AlIn3S4Se2 (Cm) / DFT-LDA (remark: doubtful: it includes the strain energy of another functional's geometry) / ΔE_mix vs. I41md In2S2Se and I41md Al2S2Se -3.352 meV/atom